- CdZn2In2O6 (space group R3m), neutral In-on-Cd antisite, 44-atom cell: PBE mean outward shift of the defect site's first shell of neighbours -0.095 Å, largest shift of a host atom 0.242 Å
- Mg2SnSiN4 (space group I-4, #82), neutral Mg on the Si site (Mg_Si), 40-atom cell: PBEsol mean outward shift of the defect site's first shell of neighbours 0.267 Å, largest shift of a host atom 0.268 Å
- AgInCr4Se8 (space group F-43m, #216), neutral Ag on the Cr site (Ag_Cr), 28-atom cell: PBEsol mean outward shift of the defect site's first shell of neighbours 0.138 Å, largest shift of a host atom 0.216 Å
- Sr2MnO4 (space group I4/mmm), neutral Mn-on-Sr antisite, 28-atom cell: r2SCAN mean outward shift of the defect site's first shell of neighbours -0.050 Å, largest shift of a host atom 0.444 Å